- gas-phase conversion of WOF4 to WO(NH2NH)F3 via protonolysis by N2H4 with release of HF: transition-state theory with Eckart tunneling on PBE0-D3(BJ)//ωB97X-D3(BJ) (remark: the same calculation in ωB97M-V missed its lab check on rates) base-10 logarithm of the limiting high-pressure rate constant k_∞ in cm³ molecule⁻¹ s⁻¹ at 100 °C -15.3, base-10 logarithm of the limiting high-pressure rate constant k_∞ in cm³ molecule⁻¹ s⁻¹ at 200 °C -15.2, base-10 logarithm of the limiting high-pressure rate constant k_∞ in cm³ molecule⁻¹ s⁻¹ at 300 °C -15.1, base-10 logarithm of the limiting high-pressure rate constant k_∞ in cm³ molecule⁻¹ s⁻¹ at 400 °C -14.9